Simulation summary

- Mg2PbSiSb4 (I-4), (001) biaxial strain, ε = +1.6%: r2SCAN meta-GGA lattice constant a 6.595 Å, lattice constant c 12.37 Å, density 4.761 g/cm³, mean distance to the nearest neighbour 2.698 Å, shortest distance from Si to its first shell of neighbours 2.593 Å, longest distance from Si to its first shell of neighbours 2.593 Å